IrMg3Pd2Sn3 (space group P-62m) by r²SCAN -> width of the hyperbolic frequency range 0.00 eV, absorptive part ε_2 of the interband dielectric function averaged from 800 to 2500 nm 44